Calculated properties

crystal	space group	case	functional	remark	result
UAu2	P6/mmm	(10-10) surface, 16.6 Å film	r²SCAN	not the ground state	density of states N(E) averaged over approximately EF ± 0.2 eV 0.942 states/eV per atom; degree of spin polarisation around EF 47.35 %; highest spin moment of any atom 2.963 μ_B
Mg3TiRh4	R-3m, No. 166	-	r²SCAN	-	density of states N(E) averaged over approximately EF ± 0.2 eV 0.392 states/eV per atom
PtAu3	P-6m2	(11-20) surface, 7.0 Å film	HSE06	doubtful	density of states N(E) averaged over approximately EF ± 0.2 eV 0.329 states/eV per atom
Ni2AuSn4(11-20) surface	R-3m, No. 166	4.2 Å film	PBEsol	doubtful	density of states N(E) averaged over approximately EF ± 0.2 eV 0.548 states/eV per atom
MgCu2Zn4	I4/mmm, No. 139	-	r²SCAN+D4	-	density of states N(E) averaged over approximately EF ± 0.2 eV 0.293 states/eV per atom
Rb2KAs	P63/mmc	-	LDA	-	density of states N(E) averaged over approximately EF ± 0.2 eV 0.636 states/eV per atom
TiV2Mo(110) surface	F-43m, No. 216	8.6 Å film	PBEsol	-	density of states N(E) averaged over approximately EF ± 0.2 eV 1.488 states/eV per atom
Ir3Co	Imm2, No. 44	-	vdW-DF-C09	-	density of states N(E) averaged over approximately EF ± 0.2 eV 1.208 states/eV per atom; average electron speed at the Fermi level 3.397 10⁵ m/s; degree of spin polarisation around EF 8.54 %; highest spin moment of any atom 1.629 μ_B